Computed values

- amorphous SiO2 with 4.1 OH per nm², reaction [C2H2N3]* + Hf(NMe2)4 → NMe2* + [C2H2N3]Hf(NMe2)3 (Hf(NMe2)4 = tetrakis(dimethylamido)hafnium) at a full inhibitor layer of 1,2,4-triazole (bound by triazole + OH* → C2H2N3* + H2O; 3.4 per nm²), less one molecule per cell,, 1.45 nm² cell, gas at 10 Pa: transition-state theory on r2SCAN+rVV10 (remark: not checked against measurements; one patch of a glass that a learned potential made; the slab has a lower form; with estimated vibrations) log10 of the net rate per site in s⁻¹, ignoring competing reactions (150 °C) 2.5, log10 of the net rate per site in s⁻¹, ignoring competing reactions (250 °C) 1.0, log10 of the net rate per site in s⁻¹, ignoring competing reactions (350 °C) 0.0
- monoclinic Hf₀.₅Zr₀.₅O₂ (P21/c) alloyed with Si at 6.25% of the metal sites, clamped to the polar phase's (001) plane at -2% biaxial strain, in its own lowest orientation, one quasi-random Hf15Zr15Si2O64 cell: r2SCAN (remark: not checked against measurements; the monoclinic phase is strongly distorted) mean static permittivity (at fixed strain) 19.3, static permittivity normal to the film (at fixed strain, with its long axis along the film's normal and its twofold axis in the film's plane) 17.4, mean optical permittivity 4.61, lowest principal static permittivity (at fixed strain) 16.3, middle principal static permittivity (at fixed strain) 18.3, highest principal static permittivity (at fixed strain) 23.2
- amorphous Ta₂O₅ surface bearing 4.7 OH groups per nm², reaction Hf(OtBu)4 → Hf(OtBu)3* + OtBu* (Hf(OtBu)4 = tetrakis(tert-butoxo)hafnium), 1.27 nm² cell: HSE06-D3(BJ)//r2SCAN+rVV10 (remark: r2SCAN+rVV10 missed its lab check on barriers; crowded by its periodic images; one patch of a glass that a learned potential made; the slab has a lower form) activation barrier (from the adsorbed state) 0.75 eV, transition-state energy (relative to the separated reactants) -1.76 eV
- e + C₃F₆ → F + CF₂CFCF₂+ + 2e (dissociative ionization, gas phase), parent molecule: hexafluoropropene: B2GP-PLYP-D3(BJ)//ωB97X-D3(BJ) (remark: this method's mean absolute error is over its lab check's limit) thermochemical threshold energy at 0 K 12.73 eV
- CH₃NH_ad → CH₃N_ad + H_ad on RhSi(011) (MnP-type, Si-terminated, axes b < a < c): r2SCAN+rVV10//rev-vdW-DF2 (remark: the same calculation in rev-vdW-DF2 missed its lab check) activation barrier from the adsorbed reactant 1.80 eV
- a-HfO₂ (initially 6.7 OH/nm²) with 6.7 OH/nm² replaced by Br, 1.20 nm² cell: HSE06//r2SCAN+rVV10 (remark: a rebuilt layer, which a real surface needn't reach; one patch of a glass that a learned potential made) shift of the vacuum level from the unmodified surface (against the potential deep in the slab) 2.10 eV
- 3C-SiC, vacancy–H defect pair (V_C–Hᵢ), 3C polytype, charge 0, spin 1/2, about C2v symmetry, nucleus: Si with 1 H at 1.63 Å and 3 C at 1.87 to 1.89 Å, with the most spin, mean of 2 alike: HSE06 net spin on the atom (in its Voronoi cell) 0.203 electrons, net s spin on the atom (in its PAW sphere) 0.032 electrons, net p spin on the atom (in its PAW sphere) 0.107 electrons, net d spin on the atom (in its PAW sphere) 0.004 electrons
- Nb, diffusion of the Si_Nb-V_Nb complex, path: the lowest for long-range travel: r2SCAN (remark: an unconfirmed saddle; the same calculation in PBEsol missed its lab check) lowest principal value of the saddle's elastic dipole less the ground state's orientation average (positive if it expands the crystal) 1.8 eV, middle principal value of the saddle's elastic dipole less the ground state's orientation average (positive if it expands the crystal) 3.3 eV, highest principal value of the saddle's elastic dipole less the ground state's orientation average (positive if it expands the crystal) 3.3 eV
- gaseous WO2Cl2, 10 Pa in 100 Pa of N2: unimolecular rate theory on r2SCAN-D4//PBE0-D3(BJ) (remark: the same calculation in ωB97M-V missed its lab check on main-group rates) log10 of an upper bound on the total one-step unimolecular decomposition rate in s⁻¹ (100 °C) -46.6, log10 of an upper bound on the total one-step unimolecular decomposition rate in s⁻¹ (200 °C) -33.5, log10 of an upper bound on the total one-step unimolecular decomposition rate in s⁻¹ (300 °C) -25.0, log10 of an upper bound on the total one-step unimolecular decomposition rate in s⁻¹ (400 °C) -19.2
- c-In₂O₃, Ce on the In site (Ce_In), on the 24d site with 6 O neighbours at a mean 2.19 Å, in the growth that favours it most, with chemical potentials relative to the elements of -5.03 eV for Ce and -0.02 eV for In: r2SCAN with HSE06 band edges + a polaron self-interaction correction (remark: not checked against measurements) formation energy with Fermi level at valence band top (charge 0) 0.09 eV
- ZB AlN containing 33.3% lutetium (cation basis), stress-free, one quasi-random Al32Lu16N48 cell: PBEsol (remark: not checked against measurements) energy relative to the wurtzite phase 91.9 meV per formula unit
- (31-42) twin interface in MoP (WC type): RPBE (remark: not checked against measurements) grain boundary energy 1.719 J/m²